DFT results

Q: What does DFT-HSE06 give for an O vacancy holding one H in amorphous In-Si oxide (In:Si = 14:1) (remark: a learned potential made the glass; not checked against measurements; only 6 of 12 sites gave a value)?
A: The standard deviation over sites of the reaction energy per H of filling the vacancy from H2 gas (charge 0 when empty and +1 when filled, Fermi level at the conduction band minimum) is 0.26 eV.

Q: What does DD-PBE0 give for an O vacancy holding one H in amorphous Sn-Zn oxide (Sn:Zn = 1:1) (remark: a learned potential made the glass; not checked against measurements)?
A: The standard deviation over sites of the reaction energy per H of filling the vacancy from H2 gas (charge 0 when empty and +1 when filled, Fermi level at the conduction band minimum) is 0.43 eV and the standard deviation over sites of the reaction energy per H of filling the vacancy from H2 gas (charge +2 when empty and +1 when filled, Fermi level at the conduction band minimum) is 0.35 eV.

Task: estimate the HISS result for an H atom trapped in an O vacancy in amorphous In-Ga-Sn-Zn oxide (In:Ga:Sn:Zn = 2:1:1:2) (remark: a learned potential made the glass; not checked against measurements).
Answer: standard deviation over sites of the reaction energy per H of filling the vacancy from H2 gas (charge 0 when empty and +1 when filled, Fermi level at the conduction band minimum) 0.35 eV and standard deviation over sites of the reaction energy per H of filling the vacancy from H2 gas (charge +2 when empty and +1 when filled, Fermi level at the conduction band minimum) 0.60 eV

Q: What does DD-PBE0 give for an O vacancy holding one H in amorphous In-Si oxide (In:Si = 5:1) (remark: a learned potential made the glass; not checked against measurements)?
A: The standard deviation over sites of the reaction energy per H of filling the vacancy from H2 gas (charge 0 when empty and +1 when filled, Fermi level at the conduction band minimum) is 0.54 eV and the standard deviation over sites of the reaction energy per H of filling the vacancy from H2 gas (charge +2 when empty and +1 when filled, Fermi level at the conduction band minimum) is 0.58 eV.